HISS run on rutile TiO2 (P42/mnm), Os on Ti's site, net spin 0 μB at charge +4 and 1 μB at charge +3 (remark: an unsure charge correction; depends on the cell's size; the host also self-traps holes; such values missed their lab check) finished: vertical photoionization energy (hole release from charge +4) = 1.70 eV
rev-vdW-DF2 run on bare WC(0001), ending in W, ordered monolayer of the phosphonic acid C10H6F17O3P (R-PO(OH)2 → RPO3H* + ½ H2, R = 1H,1H,2H,2H-perfluorodecyl), 3.42 molecules per nm², 1 per cell finished: number of gauche bonds in the tails = 0 per cell, mean number of bonds to the surface = 3 per molecule, mean bond length from the molecule's O to the surface's W = 2.26 Å
DD-PBE0 on HSE06 geometries run on w-AlN, missing aluminum atom complexed with substitutional beryllium on the aluminum site, charge -1, spin 3/2, about Cs symmetry, nucleus: Al with 4 N at 1.87 to 1.91 Å, 1.87 Å from the atom with the most spin, mean of 2 alike (remark: a state with opposed spins is lower; the ground state is unsure) finished: net spin on the atom (in its Voronoi cell) = 0.001 electrons
hybrid DFT (HSE06) run on α-Al2O3 (R-3c), Ge on Al's site next to La on Al's site, charge 0, spin 1/2, about C1 symmetry, nucleus: O with 2 Al at 1.81 to 1.94 Å, 1 Ge at 1.98 Å and 1 La at 2.15 Å, 1.98 Å from the atom with the most spin (remark: this charge is never the stable one) finished: isotropic ¹⁷O hyperfine coupling a = -38.5 MHz, axial ¹⁷O hyperfine coupling b (A∥ = a + 2b) = -10.7 MHz, quadrupole coupling eQVzz/h of ¹⁷O = 4.45 MHz, field-gradient asymmetry η = 0.10, net spin on the atom (in its Voronoi cell) = 0.063 electrons, net s spin on the atom (in its PAW sphere) = 0.004 electrons
RPBE//rev-vdW-DF2 run on (CH3)3CNH2* → CH3C(CH2)(CH3)NH2* + H* on Ru(0001) with 2.9 trimethylenemethane units per nm² preadsorbed, 1.02 nm² cell, tmm: trimethylenemethane (remark: the reactant is unbound in this method, so this means little) finished: activation barrier from the adsorbed reactant = 2.79 eV
harmonic transition-state theory on rev-vdW-DF2 run on CF3C(O)2CC(CF3)O(ads) → CF3C(O)CC(CF3)O(ads) + O(ads) on the Ir(100) surface (remark: this method missed its lab check on barriers) finished: log10 of the forward rate constant in s⁻¹ (200 °C) = 11.0, log10 of the forward rate constant in s⁻¹ (300 °C) = 11.4, log10 of the forward rate constant in s⁻¹ (400 °C) = 11.8, log10 of the backward rate constant in s⁻¹ (300 °C, per site at unit coverages) = 5.1
r²SCAN+rVV10 run on bare α-quartz SiO2(0001), closed by siloxane bridges, band of the rock of CH3 bonded to N (the 2nd highest in wavenumber of 4 such; one mode per cell) at the reacting site after the step SiMe3(NMe2) → SiMe3* + NMe2*, 1.4 nm² cell (remark: not checked against measurements; the product may have lower forms) finished: infrared intensity (per cell, field normal to the surface) = 1.0 km/mol
r²SCAN-D4/SMD//B3LYP-D4 run on aqueous-phase Si-O bond breaking of the silylated oxide or low-k film cluster model Si(OH)3-OSi(CH3)3 by H3PO4, associative alternative to the lowest reaction path identified, at 1 M etchant with 3 more explicit waters (remark: this method missed its lab check) finished: Gibbs energy barrier at 25 °C (largest rise from the reactants or any minimum reached first) = 69.4 kJ/mol
HISS run on Hf1 O4 Zr1 (Pc), missing oxygen atom complexed with substitutional scandium on the hafnium site, 2Hf+1Zr-coordinated O site (mean 2.11 Å), net spin polarization 1 μB in the 0 charge state and 0 μB in the -1 charge state, -1 state taken in its metastable configuration (remark: such barriers missed their lab check, and real ones can be far lower) finished: classical capture barrier from the configuration-coordinate curves (electron capture at charge 0) = 0.06 eV, Marcus capture barrier (electron capture at charge 0) = 0.04 eV
binary-encounter-Bethe (BEB) theory on G0W0 levels//ωB97X-D3(BJ) run on gaseous GeMe3(SiMe3), name: trimethyl(trimethylsilyl)germane (remark: not checked against measurements) finished: electron energy at the peak of the ionization cross section = 66 eV
r²SCAN + T-matrix and Boltzmann transport run on cubic diamond (C), substitutional yttrium atom, charge state +1, free-carrier scattering neglected (remark: this method missed its lab check on dopants that give free carriers; rough, as its electronic state depends on the k-points; rough, as a distortion around the defect is nearly unstable; its structure depends on the supercell's size) finished: lattice thermal conductivity at 300 K (1e17 defects/cm³) = 2320 W/(m K), lattice thermal conductivity at 300 K (1e18 defects/cm³) = 2130 W/(m K), lattice thermal conductivity at 300 K (1e19 defects/cm³) = 1340 W/(m K), lattice thermal conductivity at 300 K (1e20 defects/cm³) = 385 W/(m K)
r²SCAN with HSE06 band edges run on S3 Se1 Zn4 (P-43m), substitutional hafnium on the zinc site, atomically ordered alloy, growth limit most favourable to defect formation, hafnium and zinc chemical potentials of -1.48 and 0 eV, respectively, measured from the elements (remark: not checked against measurements) finished: formation energy with Fermi level at valence band top (charge +2) = -1.61 eV, formation energy with Fermi level at valence band top (charge +1) = 0.43 eV, formation energy with Fermi level at valence band top (charge 0) = 2.95 eV, formation energy with Fermi level at valence band top (charge -1) = 6.02 eV, formation energy with Fermi level at valence band top (charge -2) = 9.55 eV, formation energy with Fermi level in mid gap = 1.43 eV
DFT (r2SCAN) run on InSb (F-43m) at a substitutional Hg doping level of 4.5×10²⁰ cm⁻³ (In-site dopant fraction x = 3.12%), neutral dopants in a periodic supercell, undoped r2SCAN+rVV10 lattice parameters (remark: not checked against measurements) finished: change from spin-orbit coupling in the Fermi level's depth in the band (undoped host with as many holes in rigid bands) = 0.161 eV
r²SCAN ΔSCF run on amorphous In-Ga mixed oxide with a molar In-to-Ga ratio of 1:5, Ga atom (with a share of the trapped electrons; neighbours O at 1.88, 1.97 and 2.03 Å; nearest metal Ga at 2.52 Å; 1.51 Å from the defect) at an O vacancy with one H 2.2 Å away (charge -1; as H on metal; the missing O was bonded to 3 Ga; the metals nearest to the vacant site are Ga at 1.5 Å, Ga at 1.6 Å, Ga at 2.2 Å, In at 3.2 Å and Ga at 3.4 Å) (remark: not checked against measurements; a learned potential made the glass; metals trap two of the electrons, and in HSE06 such forms are almost never as stable as charge +1; without the cell's charged background, about 0.2 eV higher per unit of positive charge) finished: core-level Ga 2p binding-energy shift (relative to its element's mean in the defect-free film) = -0.37 eV
one-shot HSE06 on r²SCAN+rVV10 orbitals and geometries run on Wulff-shaped particle of rock salt (Fm-3m) GaN, Δμ_H2O = -1.5 eV (vs. the gas-phase H2O molecule, 0 K), using only bulk and surface energies (remark: the same calculation in r2SCAN+rVV10 missed its lab check; rough under about 2 nm) finished: equivalent sphere diameter below which it is more stable than the wurtzite (P63mc) phase (at that phase's density) = 1.1 nm
r²SCAN+rVV10 run on polar orthorhombic (Pca21) HfO2 with Mg on 3.12% of the cation sites and W on 3.12% of the cation sites, stress-free, one quasi-random Hf30MgWO64 cell (remark: not checked against measurements) finished: lattice constant a = 5.226 Å, lattice constant b = 5.009 Å, lattice constant c = 5.039 Å
harmonic transition-state theory on optB88-vdW//rev-vdW-DF2 run on reaction Sc(Me-amd)3* → Sc(CH3NC(CH3)NCH2)(Me-amd)2* + H* on Al/Sc-terminated Al3Sc(111) precovered with 3.4 C2H5 per nm², 2.03 nm² cell, Me-amd: N,N'-dimethylacetamidinate (remark: the same calculation in rev-vdW-DF2 missed its lab check on clean surfaces' barriers; may be too fast, as any rise to the separated fragments isn't counted) finished: log10 of the forward rate constant in s⁻¹ (200 °C) = 3.2, log10 of the forward rate constant in s⁻¹ (300 °C) = 4.9, log10 of the forward rate constant in s⁻¹ (400 °C) = 6.0, log10 of the reaction probability per collision from the gas (300 °C, if the layer doesn't block it) = -2.9
r²SCAN+rVV10 run on Zn/Sn co-substituted GaN in the layered hexagonal phase, kept flat, with cation-site fractions of 12.5% and 12.5%, respectively, fully relaxed Ga36Zn6Sn6N48 supercell, one special quasi-random structure (remark: not checked against measurements) finished: lattice constant a = 3.351 Å, lattice constant c = 4.774 Å
RPBE//rev-vdW-DF2 run on the reaction RhCp(CO)2* → Rh(cyclo[CCHCHCHCH])(CO)2* + H* on Rh(211) precovered with 7.9 O per nm², 1.78 nm² cell (remark: the layer rearranges into a higher form than its reference, and a lower one may exist; an adsorbate's ring lies on the surface, and has nearly left its metal; the reactant is unbound in this method, so this means little) finished: activation barrier from the adsorbed reactant = 1.01 eV
r²SCAN+rVV10 run on polar orthorhombic (Pca21) HfO2 with Mg on 6.25% of the cation sites and compensating vacancies on 3.12% of the O sites, (001) film at -2% biaxial strain, one quasi-random Hf30Mg2O62 cell, uniform polarization reversal through the tetragonal structure (remark: the tetragonal structure is distorted) finished: volume per cation site (at the transition state) = 32.10 Å³, calculated band gap (at the transition state) = 4.72 eV
rev-vdW-DF2 run on the reaction MoO2Br2* → MoOBr2* + O* on Mo(321) precovered with 12.6 NH per nm², 1.11 nm² cell (remark: this method missed its lab check on clean surfaces' barriers; the barrier may be far too high, as the top wasn't joined to the reactant; no saddle, as the path falls straight to the products) finished: energy of the proposed path's top relative to the gas-phase reactant = -2.93 eV
PBEsol on rescaled r²SCAN geometries run on an extra O atom in amorphous Ti47N33O20, in one cell, at the most stable site, with nearby atoms Ti 1.94, Ti 1.99, Ti 2.12 Å away, without zero-point energy (remark: not checked against measurements; the glass itself settled at a site, which makes this unsure; a cell of the glass isn't fully settled; a most stable site has a host atom moved to another place, and a lower one may have been missed; a learned potential made the glass) finished: solution energy at the most stable site (per atom, from triplet O2 gas) = -4.52 eV
PBEsol on r²SCAN+rVV10 geometries run on short-circuited Mo(110)/Pca2_1-Hf0.5Zr0.5O2(001)/Mo(110) heterostructure, 8 cation planes thick, ordered alloy, bcc Mo strained to fit the film, abrupt single-domain model, polarization counted from cubic fluorite, with Mo in place of all the outermost cations and 1 O added for each outermost cation at its top interface, at the top electrode (remark: the same calculation in r2SCAN+rVV10 missed its lab check; sensitive to spin; includes any change in the interface's bonding) finished: change in the electron barrier on polarization switching (pointing away from the electrode minus toward it) = 0.34 eV
r²SCAN+rVV10 on rev-vdW-DF2 geometries run on bare (110) surface of NiAl, ordered monolayer of the thiol C18H38S (R-SH → RS* + ½ H2, R = octadecyl), 3.46 molecules/nm², 2 per cell (remark: not checked against measurements) finished: reaction energy per molecule (from the uncoated surface and the gas, negative if favourable) = -2.74 eV, work function of the uncoated surface = 4.88 eV
PBEsol ΔSCF on r²SCAN geometries run on amorphous SiO2 sandwiched between Ru(0001) electrodes with 1.1 additional O atoms/nm², Si atom (bonded to 3 O at 1.65 to 1.67 Å and 1 N at 1.65 Å; bonded to the added N; 5.4 Å into the amorphous SiO2 from the electrode's outer plane) at N on O's site (4.4 Å into the amorphous SiO2 from the electrode's outer plane) in a stack (remark: atoms' shifts narrowly missed their lab check; one small model of the interface; the frozen core made Si's shifts 12% too large in test molecules) finished: core-level Si 2p binding-energy shift (relative to the same atom without the defect) = -2.60 eV, initial-state part of the Si 2p shift (relative to the same atom without the defect) = -1.57 eV, final-state (screening) part of the Si 2p shift (relative to the same atom without the defect) = -1.03 eV
hybrid DFT (HSE06) run on ferroelectric orthorhombic HfO2, native oxygen interstitial complexed with substitutional titanium on the hafnium site, charge +1, spin 1/2, about C1 symmetry, nucleus: O with 1 Ti at 1.99 Å and 2 Hf at 2.09 to 2.12 Å, 3.34 Å from the atom with the most spin (remark: this charge is never the stable one; the electron may be partly the host's own) finished: isotropic ¹⁷O hyperfine coupling a = -3.92 MHz, axial ¹⁷O hyperfine coupling b (A∥ = a + 2b) = -3.51 MHz, quadrupole coupling eQVzz/h of ¹⁷O = -2.52 MHz, field-gradient asymmetry η = 0.77, net spin on the atom (in its Voronoi cell) = 0.019 electrons, net s spin on the atom (in its PAW sphere) = 0.001 electrons
optB88-vdW//rev-vdW-DF2 run on the reaction AlH3I* + ZrI3* → ZrHI3* + AlH2I* on Al-terminated D023-ZrAl3(110) (remark: this method puts whole depositions too far uphill) finished: reaction energy (each species adsorbed separately) = -0.68 eV
HSE06 on r²SCAN geometries run on amorphous Ga-Zn mixed oxide with a molar Ga-to-Zn ratio of 2:1, Ga atom (bonded to 4 O; 3.46 Å from the defect) at interstitial H (charge +1; as a hydroxyl; nearest metals Ga at 2.3 Å, Zn at 2.6 Å, Zn at 2.6 Å, Ga at 3.0 Å and Zn at 3.3 Å) (remark: such values missed their lab check; a learned potential made the glass) finished: quadrupole coupling C_Q of ⁷¹Ga = -24.7 MHz
PBE0-D3(BJ)//ωB97X-D3(BJ) run on the gas-phase dissociative electron attachment e⁻ + As(NH2)(NHtBu)2 → As(NH2)(NHtBu)⁻ + NHtBu (remark: not checked against measurements) finished: thermochemical threshold energy at 0 K = 1.99 eV
r²SCAN with semicore states run on In-Ga-Zn oxide (amorphous, 5:1:6 metal atomic ratio), In atom (bonded to 6 O at 2.03 to 2.52 Å), quenched structure 7, no defects (remark: such values missed their lab check, which had only other elements; a learned potential made the glass) finished: quadrupole coupling C_Q of ¹¹⁵In = 228 MHz
rev-vdW-DF2//r²SCAN+rVV10 run on Cu(111) clean surface, reaction Cu(acac)2 → Cu(acac)* + acac* (dissociative adsorption), cell cross-section 0.88 nm² parallel to the surface (remark: not checked against measurements) finished: reaction energy (from the separated reactants to the product) = -1.78 eV
RPBE on r²SCAN geometries run on Si2 Ti1 (Cmcm), substitutional magnesium on the silicon site, most favorable crystallographically distinct site, rich conditions limited only by the pure elements or spontaneous vacancies, no other intermetallics or compounds included (remark: not checked against measurements) finished: solution energy (Ti-rich, Mg from bulk Mg) = 0.04 eV, solution energy (Si-rich, Mg from bulk Mg) = 0.73 eV